Computed values

- LiPd intermetallic (space group P-6m2), at the r2SCAN equilibrium geometry: DFT (r2SCAN) average carrier speed at the Fermi level 9.59 ×10⁵ m/s
- Ni5Ga3 intermetallic (space group Cmmm), at the r2SCAN equilibrium geometry, lattice constants ordered c < a < b: LAK average carrier speed at the Fermi level 4.32 ×10⁵ m/s
- ruthenium boride RuB2 (space group Pmmn), r2SCAN cell and atomic positions, with b > c > a: hybrid DFT (HSE06) average carrier speed at the Fermi level 6.68 ×10⁵ m/s
- Td-IrNbTe4, relaxed using the r2SCAN functional, a the shortest axis and c the longest: LAK (remark: without dispersion, so weakly bound layers or chains may lie too far apart; its Fermi surface is small, so slight doping could change this greatly) average carrier speed at the Fermi level 2.26 ×10⁵ m/s
- K2SnBi (space group Pbcm), r2SCAN structure, axes c < a < b: DFT (r2SCAN) (remark: without dispersion, so weakly bound layers or chains may lie too far apart) average carrier speed at the Fermi level 7.92 ×10⁵ m/s
- yttrium nickel boride Y3Ni7B2 (space group P6_3/mmc), at the r2SCAN equilibrium geometry: DFT (r2SCAN) average carrier speed at the Fermi level 2.81 ×10⁵ m/s
- lithium cobalt germanide LiCo6Ge6 (space group P6/mmm), at the r2SCAN equilibrium geometry: hybrid DFT (HSE06) average carrier speed at the Fermi level 7.13 ×10⁵ m/s
- Nb5N6 (space group P63/mcm), r2SCAN structure: LAK average carrier speed at the Fermi level 2.89 ×10⁵ m/s